With PBEsol, we obtain for PdNiCuAl (I$\bar{4}$m2, tetragonal) a ⟨ρλ⟩ (orientational average) of 10.11 10⁻¹⁶ Ω m², a basal-plane ρλ of 14.28 10⁻¹⁶ Ω m², an out-of-plane (c-axis) ρλ product of 6.384 10⁻¹⁶ Ω m², a Poisson's ratio (Voigt–Reuss–Hill average) of 0.332, a polycrystalline longitudinal elastic wave velocity v$_{l}$ of 5.676 km s⁻¹ and a speed of sound (shear waves, polycrystal) of 2.845 km s⁻¹. With PBEsol, we obtain for CdZrZn$_{2}$ (P4/mmm, tetragonal) a ⟨ρλ⟩ (orientational average) of 11.56 10⁻¹⁶ Ω m², a basal-plane ρλ of 10.68 10⁻¹⁶ Ω m², an out-of-plane (c-axis) ρλ product of 13.85 10⁻¹⁶ Ω m², a Poisson's ratio (Voigt–Reuss–Hill average) of 0.316, a polycrystalline longitudinal elastic wave velocity v$_{l}$ of 4.306 km s⁻¹ and a speed of sound (shear waves, polycrystal) of 2.235 km s⁻¹. Calculations on WRu$_{2}$Si (P4/mmm, tetragonal) with PBEsol yield a ⟨ρλ⟩ (orientational average) of 8.235 10⁻¹⁶ Ω m², a basal-plane ρλ of 6.642 10⁻¹⁶ Ω m², an out-of-plane (c-axis) ρλ product of 15.84 10⁻¹⁶ Ω m², a Poisson's ratio (Voigt–Reuss–Hill average) of 0.289, a polycrystalline longitudinal elastic wave velocity v$_{l}$ of 6.332 km s⁻¹ and a speed of sound (shear waves, polycrystal) of 3.450 km s⁻¹. With PBEsol, we obtain for YAuSi (P$\bar{6}$m2, hexagonal) a ⟨ρλ⟩ (orientational average) of 13.01 10⁻¹⁶ Ω m², a basal-plane ρλ of 24.96 10⁻¹⁶ Ω m², an out-of-plane (c-axis) ρλ product of 6.644 10⁻¹⁶ Ω m², a Poisson's ratio (Voigt–Reuss–Hill average) of 0.284, a polycrystalline longitudinal elastic wave velocity v$_{l}$ of 4.252 km s⁻¹ and a speed of sound (shear waves, polycrystal) of 2.336 km s⁻¹. With PBEsol, we obtain for Sc2GeS (R-3m) a ⟨ρλ⟩ (orientational average) of 26.17 10⁻¹⁶ Ω m², a basal-plane ρλ of 22.22 10⁻¹⁶ Ω m², an out-of-plane (c-axis) ρλ product of 40.62 10⁻¹⁶ Ω m², a Poisson's ratio (Voigt–Reuss–Hill average) of 0.298, a polycrystalline longitudinal elastic wave velocity v$_{l}$ of 5.800 km s⁻¹ and a speed of sound (shear waves, polycrystal) of 3.112 km s⁻¹. With PBEsol, we obtain for LuScAsTe (R3m, rhombohedral) a ⟨ρλ⟩ (orientational average) of 21.86 10⁻¹⁶ Ω m², a basal-plane ρλ of 16.52 10⁻¹⁶ Ω m², an out-of-plane (c-axis) ρλ product of 62.01 10⁻¹⁶ Ω m², a Poisson's ratio (Voigt–Reuss–Hill average) of 0.236, a polycrystalline longitudinal elastic wave velocity v$_{l}$ of 4.406 km s⁻¹ and a speed of sound (shear waves, polycrystal) of 2.590 km s⁻¹. With PBEsol, we obtain for NbMo$_{2}$Cu (P4/mmm, tetragonal) a ⟨ρλ⟩ (orientational average) of 6.926 10⁻¹⁶ Ω m², a basal-plane ρλ of 6.956 10⁻¹⁶ Ω m², an out-of-plane (c-axis) ρλ product of 6.867 10⁻¹⁶ Ω m² and a Poisson's ratio (Voigt–Reuss–Hill average) of 0.416. With SG4, we obtain for NiRu$_{2}$ (P$\bar{3}$m1, trigonal) a ⟨ρλ⟩ (orientational average) of 4.370 10⁻¹⁶ Ω m², a basal-plane ρλ of 3.869 10⁻¹⁶ Ω m², an out-of-plane (c-axis) ρλ product of 5.902 10⁻¹⁶ Ω m², a Poisson's ratio (Voigt–Reuss–Hill average) of 0.285, a polycrystalline longitudinal elastic wave velocity v$_{l}$ of 6.493 km s⁻¹ and a speed of sound (shear waves, polycrystal) of 3.562 km s⁻¹. With PBEsol, we obtain for SrMg$_{2}$Si$_{2}$ (I4/mmm, tetragonal) (remark: doubtful: two programs disagree under PBEsol) a ⟨ρλ⟩ (orientational average) of 27.88 10⁻¹⁶ Ω m² and an out-of-plane (c-axis) ρλ product of 24.64 10⁻¹⁶ Ω m². Calculations on HfTi2Ru (P4/mmm) with PBEsol yield a ⟨ρλ⟩ (orientational average) of 9.332 10⁻¹⁶ Ω m², a basal-plane ρλ of 8.168 10⁻¹⁶ Ω m², an out-of-plane (c-axis) ρλ product of 13.05 10⁻¹⁶ Ω m², a Poisson's ratio (Voigt–Reuss–Hill average) of 0.288, a polycrystalline longitudinal elastic wave velocity v$_{l}$ of 5.144 km s⁻¹ and a speed of sound (shear waves, polycrystal) of 2.807 km s⁻¹. Calculations on TiPtNi2 (P4/mmm) with PBEsol yield a ⟨ρλ⟩ (orientational average) of 35.75 10⁻¹⁶ Ω m², a basal-plane ρλ of 33.23 10⁻¹⁶ Ω m², an out-of-plane (c-axis) ρλ product of 42.16 10⁻¹⁶ Ω m², a Poisson's ratio (Voigt–Reuss–Hill average) of 0.279, a polycrystalline longitudinal elastic wave velocity v$_{l}$ of 5.743 km s⁻¹ and a speed of sound (shear waves, polycrystal) of 3.178 km s⁻¹. Calculations on ScPt$_{2}$Zn (P4/mmm, tetragonal) with PBEsol yield a ⟨ρλ⟩ (orientational average) of 13.96 10⁻¹⁶ Ω m², a basal-plane ρλ of 10.10 10⁻¹⁶ Ω m² and a Poisson's ratio (Voigt–Reuss–Hill average) of 0.364. Calculations on ScPtPdZn (I-4m2) with PBEsol yield a ⟨ρλ⟩ (orientational average) of 13.47 10⁻¹⁶ Ω m², a basal-plane ρλ of 31.12 10⁻¹⁶ Ω m², an out-of-plane (c-axis) ρλ product of 6.311 10⁻¹⁶ Ω m², a Poisson's ratio (Voigt–Reuss–Hill average) of 0.339, a polycrystalline longitudinal elastic wave velocity v$_{l}$ of 4.613 km s⁻¹ and a speed of sound (shear waves, polycrystal) of 2.279 km s⁻¹. Calculations on TaRuCu (I4mm, tetragonal) with PBEsol yield a ⟨ρλ⟩ (orientational average) of 33.21 10⁻¹⁶ Ω m², a basal-plane ρλ of 29.58 10⁻¹⁶ Ω m², an out-of-plane (c-axis) ρλ product of 44.00 10⁻¹⁶ Ω m² and a Poisson's ratio (Voigt–Reuss–Hill average) of 0.355. Calculations on Y2SiSe (P4/mmm) with PBEsol yield a ⟨ρλ⟩ (orientational average) of 32.52 10⁻¹⁶ Ω m², a basal-plane ρλ of 32.45 10⁻¹⁶ Ω m², an out-of-plane (c-axis) ρλ product of 32.65 10⁻¹⁶ Ω m², a Poisson's ratio (Voigt–Reuss–Hill average) of 0.255, a polycrystalline longitudinal elastic wave velocity v$_{l}$ of 5.290 km s⁻¹ and a speed of sound (shear waves, polycrystal) of 3.035 km s⁻¹. With PBEsol, we obtain for ZnYSn$_{2}$ (P4/mmm, tetragonal) a ⟨ρλ⟩ (orientational average) of 10.13 10⁻¹⁶ Ω m², a basal-plane ρλ of 9.658 10⁻¹⁶ Ω m², an out-of-plane (c-axis) ρλ product of 11.23 10⁻¹⁶ Ω m², a Poisson's ratio (Voigt–Reuss–Hill average) of 0.326, a polycrystalline longitudinal elastic wave velocity v$_{l}$ of 3.793 km s⁻¹ and a speed of sound (shear waves, polycrystal) of 1.927 km s⁻¹. Calculations on AuAg2Sn (I-4m2) with PBEsol yield a ⟨ρλ⟩ (orientational average) of 14.44 10⁻¹⁶ Ω m², a basal-plane ρλ of 13.17 10⁻¹⁶ Ω m², an out-of-plane (c-axis) ρλ product of 17.90 10⁻¹⁶ Ω m², a Poisson's ratio (Voigt–Reuss–Hill average) of 0.408, a polycrystalline longitudinal elastic wave velocity v$_{l}$ of 3.355 km s⁻¹ and a speed of sound (shear waves, polycrystal) of 1.320 km s⁻¹. With PBEsol, we obtain for TiTaAgC (R3m, rhombohedral) a ⟨ρλ⟩ (orientational average) of 45.73 10⁻¹⁶ Ω m², a basal-plane ρλ of 43.19 10⁻¹⁶ Ω m², an out-of-plane (c-axis) ρλ product of 51.81 10⁻¹⁶ Ω m², a Poisson's ratio (Voigt–Reuss–Hill average) of 0.334, a polycrystalline longitudinal elastic wave velocity v$_{l}$ of 4.924 km s⁻¹ and a speed of sound (shear waves, polycrystal) of 2.457 km s⁻¹. Calculations on ZrTi2Ru (P4mm) with PBEsol yield a ⟨ρλ⟩ (orientational average) of 8.530 10⁻¹⁶ Ω m², a basal-plane ρλ of 7.282 10⁻¹⁶ Ω m², an out-of-plane (c-axis) ρλ product of 12.98 10⁻¹⁶ Ω m², a Poisson's ratio (Voigt–Reuss–Hill average) of 0.318, a polycrystalline longitudinal elastic wave velocity v$_{l}$ of 5.594 km s⁻¹ and a speed of sound (shear waves, polycrystal) of 2.891 km s⁻¹. Calculations on HfMgAl$_{2}$ (P4/mmm, tetragonal) with PBEsol yield a ⟨ρλ⟩ (orientational average) of 15.37 10⁻¹⁶ Ω m², a basal-plane ρλ of 15.69 10⁻¹⁶ Ω m², an out-of-plane (c-axis) ρλ product of 14.77 10⁻¹⁶ Ω m², a Poisson's ratio (Voigt–Reuss–Hill average) of 0.197, a polycrystalline longitudinal elastic wave velocity v$_{l}$ of 5.596 km s⁻¹ and a speed of sound (shear waves, polycrystal) of 3.437 km s⁻¹. Calculations on Ti2GaSn (I-4m2) with PBEsol yield a ⟨ρλ⟩ (orientational average) of 14.31 10⁻¹⁶ Ω m², a basal-plane ρλ of 13.96 10⁻¹⁶ Ω m², an out-of-plane (c-axis) ρλ product of 15.08 10⁻¹⁶ Ω m², a Poisson's ratio (Voigt–Reuss–Hill average) of 0.262, a polycrystalline longitudinal elastic wave velocity v$_{l}$ of 5.533 km s⁻¹ and a speed of sound (shear waves, polycrystal) of 3.144 km s⁻¹. With PBEsol, we obtain for Sc$_{2}$SbSe (P$\bar{6}$m2, hexagonal) a ⟨ρλ⟩ (orientational average) of 21.01 10⁻¹⁶ Ω m², a basal-plane ρλ of 19.43 10⁻¹⁶ Ω m², an out-of-plane (c-axis) ρλ product of 25.06 10⁻¹⁶ Ω m², a Poisson's ratio (Voigt–Reuss–Hill average) of 0.253, a polycrystalline longitudinal elastic wave velocity v$_{l}$ of 5.074 km s⁻¹ and a speed of sound (shear waves, polycrystal) of 2.916 km s⁻¹. Calculations on CuGaAl (P4/nmm, tetragonal) with PBEsol yield a ⟨ρλ⟩ (orientational average) of 9.279 10⁻¹⁶ Ω m², a basal-plane ρλ of 8.964 10⁻¹⁶ Ω m², an out-of-plane (c-axis) ρλ product of 9.981 10⁻¹⁶ Ω m², an energy relative to the F$\bar{4}$3m phase of 9.77 meV per atom, a Poisson's ratio (Voigt–Reuss–Hill average) of 0.284 and a polycrystalline longitudinal elastic wave velocity v$_{l}$ of 5.390 km s⁻¹. With PBEsol, we obtain for LaPdSi (P-6m2) a ⟨ρλ⟩ (orientational average) of 12.98 10⁻¹⁶ Ω m², a basal-plane ρλ of 10.34 10⁻¹⁶ Ω m², an out-of-plane (c-axis) ρλ product of 26.55 10⁻¹⁶ Ω m², a Poisson's ratio (Voigt–Reuss–Hill average) of 0.388, a polycrystalline longitudinal elastic wave velocity v$_{l}$ of 4.319 km s⁻¹ and a speed of sound (shear waves, polycrystal) of 1.847 km s⁻¹. Calculations on RhZn$_{2}$In (I$\bar{4}$m2, tetragonal) with PBEsol yield a ⟨ρλ⟩ (orientational average) of 13.61 10⁻¹⁶ Ω m², a basal-plane ρλ of 11.94 10⁻¹⁶ Ω m², an out-of-plane (c-axis) ρλ product of 18.90 10⁻¹⁶ Ω m² and a Poisson's ratio (Voigt–Reuss–Hill average) of 0.329. With PBEsol, we obtain for AuPdCuSn (I$\bar{4}$m2, tetragonal) a ⟨ρλ⟩ (orientational average) of 8.610 10⁻¹⁶ Ω m², a basal-plane ρλ of 8.940 10⁻¹⁶ Ω m², an out-of-plane (c-axis) ρλ product of 8.017 10⁻¹⁶ Ω m², a Poisson's ratio (Voigt–Reuss–Hill average) of 0.420, a polycrystalline longitudinal elastic wave velocity v$_{l}$ of 3.797 km s⁻¹ and a speed of sound (shear waves, polycrystal) of 1.413 km s⁻¹. Calculations on HfZrAuZn (P4mm, tetragonal) with PBEsol yield a ⟨ρλ⟩ (orientational average) of 14.12 10⁻¹⁶ Ω m², a basal-plane ρλ of 12.58 10⁻¹⁶ Ω m², an out-of-plane (c-axis) ρλ product of 18.71 10⁻¹⁶ Ω m², a Poisson's ratio (Voigt–Reuss–Hill average) of 0.403, a polycrystalline longitudinal elastic wave velocity v$_{l}$ of 3.740 km s⁻¹ and a speed of sound (shear waves, polycrystal) of 1.505 km s⁻¹. With PBEsol, we obtain for Zr$_{2}$InN (R3m, rhombohedral) a ⟨ρλ⟩ (orientational average) of 18.03 10⁻¹⁶ Ω m², a basal-plane ρλ of 16.13 10⁻¹⁶ Ω m², an out-of-plane (c-axis) ρλ product of 23.57 10⁻¹⁶ Ω m², a Poisson's ratio (Voigt–Reuss–Hill average) of 0.251, a polycrystalline longitudinal elastic wave velocity v$_{l}$ of 5.816 km s⁻¹ and a speed of sound (shear waves, polycrystal) of 3.352 km s⁻¹. With PBEsol, we obtain for PtCuZn (I4mm, tetragonal) a ⟨ρλ⟩ (orientational average) of 10.89 10⁻¹⁶ Ω m², a basal-plane ρλ of 11.22 10⁻¹⁶ Ω m², an out-of-plane (c-axis) ρλ product of 10.28 10⁻¹⁶ Ω m², a Poisson's ratio (Voigt–Reuss–Hill average) of 0.371, a polycrystalline longitudinal elastic wave velocity v$_{l}$ of 4.290 km s⁻¹ and a speed of sound (shear waves, polycrystal) of 1.940 km s⁻¹. With PBEsol, we obtain for TiRuRh$_{2}$ (P4/mmm, tetragonal) a ⟨ρλ⟩ (orientational average) of 5.750 10⁻¹⁶ Ω m², a basal-plane ρλ of 5.995 10⁻¹⁶ Ω m², an out-of-plane (c-axis) ρλ product of 5.316 10⁻¹⁶ Ω m², a Poisson's ratio (Voigt–Reuss–Hill average) of 0.284, a polycrystalline longitudinal elastic wave velocity v$_{l}$ of 6.430 km s⁻¹ and a speed of sound (shear waves, polycrystal) of 3.529 km s⁻¹. With PBEsol, we obtain for Nb$_{2}$CSb (R$\bar{3}$m, rhombohedral) a ⟨ρλ⟩ (orientational average) of 9.417 10⁻¹⁶ Ω m², a basal-plane ρλ of 9.386 10⁻¹⁶ Ω m², an out-of-plane (c-axis) ρλ product of 9.479 10⁻¹⁶ Ω m², a Poisson's ratio (Voigt–Reuss–Hill average) of 0.370, a polycrystalline longitudinal elastic wave velocity v$_{l}$ of 5.402 km s⁻¹ and a speed of sound (shear waves, polycrystal) of 2.453 km s⁻¹. Calculations on ScHfZnIn (P4mm, tetragonal) with PBEsol yield a ⟨ρλ⟩ (orientational average) of 19.29 10⁻¹⁶ Ω m², a basal-plane ρλ of 16.20 10⁻¹⁶ Ω m², an out-of-plane (c-axis) ρλ product of 31.14 10⁻¹⁶ Ω m², a Poisson's ratio (Voigt–Reuss–Hill average) of 0.322, a polycrystalline longitudinal elastic wave velocity v$_{l}$ of 4.116 km s⁻¹ and a speed of sound (shear waves, polycrystal) of 2.110 km s⁻¹.